1. amorphous SiO2 surface with an OH density of 4.1 nm⁻², reaction O-H* + Si2Cl6 → O-SiCl3* + SiHCl3, surface cell area 1.45 nm², p = 10 Pa: transition-state theory on ωB97M-V//r2SCAN+rVV10 (remark: r2SCAN+rVV10 missed its lab check on sticking probabilities; a lower path may exist; one patch of a glass that a learned potential made; the slab has a lower form; with estimated vibrations) log10(k/s⁻¹) from the adsorbed state at 250 °C -5.5
2. amorphous HfO2 surface with an OH density of 6.7 nm⁻², reaction O-H* + HfCp2Me2 → O-Hf(C5H5)Me2* + CpH (HfCp2Me2 = bis(cyclopentadienyl)dimethylhafnium) at a full inhibitor layer of butanethiol (bound by BuSH + OH* → C4H9S* + H2O; 3.3 per nm²), less one molecule per cell,, surface cell area 1.19 nm², p = 10 Pa: transition-state theory on HSE06-D3(BJ)//r2SCAN+rVV10 (remark: not checked against measurements; one patch of a glass that a learned potential made; with estimated vibrations) log10(k/s⁻¹) from the adsorbed state at 250 °C -0.2
3. amorphous Si3N4 surface with 4.3 NH2 nm⁻² and 4.3 NH nm⁻², reaction N-H* + Si(nBu)(OH)3 → N-Si(nBu)(OH)2* + H2O (Si(nBu)(OH)3 = butyltrihydroxysilane), surface cell area 1.16 nm², p = 10 Pa: transition-state theory on ωB97M-V//r2SCAN+rVV10 (remark: r2SCAN+rVV10 missed its lab check on sticking probabilities; its edge-sharing tetrahedra may be unusually reactive; one patch of a glass that a learned potential made; the slab has a lower form; with estimated vibrations) log10(k/s⁻¹) from the adsorbed state at 250 °C -3.3
4. amorphous Al2O3 surface with an OH density of 7.2 nm⁻², reaction O-H* + MoCp2H2 → O-MoH2(C5H5)* + CpH (MoCp2H2 = bis(cyclopentadienyl)dihydridomolybdenum) at a full inhibitor layer of acetic acid (bound by AcOH + OH* → C2H3O2* + H2O; 5.4 per nm²), less one molecule per cell,, surface cell area 1.11 nm², p = 10 Pa: transition-state theory on optB88-vdW//r2SCAN+rVV10 (remark: not checked against measurements; a higher saddle may lie on the way; an unconfirmed saddle; one patch of a glass that a learned potential made; the reference layer relaxed to a lower form; the slab has a lower form; with estimated vibrations) log10(k/s⁻¹) from the adsorbed state at 250 °C -23.6